Crystal & Functional & Remark & Result \\
\hline
cubic ZnSe(110)/orthorhombic SiSe2(010) & r²SCAN+rVV10 & - & interfacial work of separation 0.151 J m⁻²; shortest film–substrate distance 3.56 angstrom; interfacial dipole 0.0835 eV \\
rhombohedral LiTaO3(11-20)/tetragonal Sr4P2O(101) & r²SCAN+rVV10 & - & interfacial work of separation 1.34 J m⁻²; shortest film–substrate distance 2.36 angstrom; interfacial dipole 1.59 eV \\
SiO2(001) [P41212]/tetragonal Ba2OTe(001), coincidence cell 2 & r²SCAN+rVV10 & - & interfacial work of separation 0.519 J m⁻²; shortest film–substrate distance 2.50 angstrom; interfacial dipole 1.62 eV \\
P63/mmc AuSn(10-11) on Pm-3m BaSnO3(100) & r²SCAN+rVV10 & this method failed a lab check: work of separation & interfacial work of separation 1.39 J m⁻² \\
interface between Ag(001) and TeO2(101) & r²SCAN+rVV10 & this method failed a lab check: a work of adhesion's change between two substrates & interfacial work of separation 0.610 J m⁻²; work of adhesion (limited to the metal's work of cohesion) 0.607 J m⁻²; θc 122 degrees \\
interface between Rh(001) and TiN(110) & r²SCAN+rVV10 & - & interfacial work of separation 4.03 J m⁻²; work of adhesion (limited to the metal's work of cohesion) 4.03 J m⁻²; θc 71.9 degrees; interlayer distance at the interface 1.97 angstrom \\
rock-salt MgO(100)/rhombohedral CdCN2(11-20) & r²SCAN+rVV10 & - & interfacial work of separation 0.755 J m⁻²; shortest film–substrate distance 2.32 angstrom; interfacial dipole -0.359 eV \\
cubic NaF(100)/tetragonal SrHCl(001) & r²SCAN+rVV10 & - & interfacial work of separation 0.200 J m⁻²; shortest film–substrate distance 2.66 angstrom; interfacial dipole -0.897 eV \\